## Pd2Al3 (P-3m1), freestanding 1.03 nm thick membrane with (0001) surface orientation, made, 10 atomic layers, both faces Al-terminated and cut 1.02 Å above the next Pd layer, 300 K, current along [1-100]
r2SCAN meta-GGA results
remark: not checked against measurements
ballistic electrical conductance per unit transverse length: 6.84 G₀/nm
Sharvin conductance per unit cross section GSh/A: 0.513 ×10¹⁵ S/m²
specific ballistic conductance (G/A) divided by its bulk value: 0.937
electrical conductivity normalized to the bulk value for the same constant relaxation time: 0.992

## Al8SbAs7 (F-43m), C on Al's site, an ordered alloy, on the 16e site with 3 As + 1 Sb neighbours at a mean 2.49 Å
DD-RSH-CAM results
remark: this method missed its lab check
E(+/0) - E_VBM: 1.24 eV
E_CBM - E(+/0): 0.55 eV
E(0/−) - E_VBM: 1.63 eV
E_CBM - E(0/−): 0.15 eV

## bilayer of GaSe-type Ga2SSe (S-Ga-Ga-Se from the bottom) on GaS in AbbA BaaB stacking, sites lettered from the bottom, anions in capitals, strained to a common lattice
optB86b-vdW results
remark: not checked against measurements
E_VBM − E_vac (top side): -5.825 eV
conduction-band minimum (CBM) measured from the upper-surface vacuum level: -3.878 eV

## the reaction MoH2(EtCp)2* → MoH(EtCp)2* + H* on Mo(110) precovered with 9.1 CO per nm², 1.75 nm² cell
r2SCAN+rVV10//rev-vdW-DF2 results
remark: the same calculation in rev-vdW-DF2 missed its lab check on clean surfaces' barriers
saddle-point energy with respect to the gaseous reactant: -3.33 eV
coverage-induced shift of the transition-state energy from its clean-surface value, both relative to the gas phase: 1.71 eV

## α-cristobalite SiO2(101) with 4.9 single silanols per nm², band of the C-C stretch of CH bonded to two C and Ru (mixed with the bend of CH bonded to two C and Ru; the higher in wavenumber of 2 such; 2 modes per cell) at the reacting site after the step O-H* + RuCp2 → O-Ru(C5H5)* + CpH, 1.6 nm² cell
GGA-PBEsol results
remark: not checked against measurements; the product may have lower forms; rough, from few k-points
IIR per cell (in-plane, x + y): 2.1 km/mol

## amorphous In2O3 (a-In2O3), In atom (bonded to 5 O; 3.61 Å from the defect) at interstitial H (charge -1; as H on metal; nearest metals In at 1.9 Å, In at 2.0 Å, In at 2.8 Å, In at 3.3 Å and In at 3.6 Å)
r2SCAN meta-GGA results
remark: not checked against measurements; a learned potential made the glass; usually not the lowest form at this charge; without the cell's charged background, about 0.2 eV higher per unit of positive charge; with the core hole its sign may differ
initial-state In 1s binding energy relative to the average for indium in the defect-free film: -0.24 eV
initial-state ΔBE(In 1s) vs. the same atom without the defect: -0.11 eV

## the aqueous half-reaction [Cu(C6H6NO6)(H2O)2]⁻ + e⁻ ⇌ [Cu(C6H6NO6)(H2O)]²⁻ + H2O, ligand, in any protonation state: nitrilotriacetate
PBE0-D3(BJ)/SMD//B3LYP-D4 with 12 explicit outer waters results
remark: the method's mean absolute error on like measurements is 0.19 V
E° vs SHE: -0.33 V

## bare (110) surface of rutile GeO2, etch step *GeF + HF(g) → *GeF-F + H (on 1 O) (HF splitting its H-F bond; once the site has reacted with 1 HF), 1.07 nm² cell
r2SCAN+rVV10 results
remark: other bonds change too; sensitive to the slab's thickness
computed electronic gap of the thin slab model at the TS geometry, counting surface states: 2.24 eV

## amorphous oxide with a metal composition of In:Ga:Zn = 3:1:2, O atom (bonded to 2 In, 1 Ga and 1 Zn; 3.84 Å from the defect) at an O vacancy holding one H (charge -1; as H on metal; the missing O was bonded to 1 In and 3 Zn; nearest metals Zn at 1.7 Å, Zn at 1.9 Å, In at 2.0 Å, Zn at 2.1 Å and Zn at 3.3 Å)
HSE06 on r2SCAN geometries results
remark: such values missed their lab check; a learned potential made the glass; it may ionize in a larger cell; metals trap two of the electrons, and in HSE06 such forms are almost never as stable as charge +1
¹⁷O quadrupolar coupling constant C_Q: 3.06 MHz

## reactant adduct in the vapor-phase ligand-exchange step IrH2F4 + AlH3 → IrH3F3 + AlH2F, doublet
ωB97M-V//ωB97X-D3(BJ) results
remark: not checked against measurements; a species has a lower, rearranged form; strong spin-orbit coupling is left out
298 K enthalpy referenced to the isolated reactants: -204.9 kJ mol⁻¹

## tetragonal P42/nmc phase of ZrO2 with La (6.25% of cation sites) and Sc (6.25% of cation sites), charge-balanced by vacancies on 3.12% of the O sublattice, stress-free, one quasi-random Zr28La2Sc2O62 cell
DFT-LDA results
remark: the same calculation in r2SCAN+rVV10 missed its lab check; a more distorted form of the stress-free polar phase is lower; the tetragonal cell is distorted, and is tetragonal only on average
ΔE relative to the polar Pca2_1 phase: -39.2 meV per formula unit

## [Zn(C6H5N3)2(H2O)4]2+ cation in aqueous media, octahedral, singlet, ligand bound by 2 ring N, protonated at ring N ×2; ligand, in any protonation state: benzotriazole
B3LYP-D4/C-PCM with 12 explicit outer waters results
remark: a structure keeps a stray imaginary mode
average Zn–N(ring) bond length: 2.139 angstrom
mean Zn–O(water) bond distance: 2.171 angstrom
no. of H-bonds donated to outer H₂O: 9
H-bond count with outer waters (solute as acceptor): 5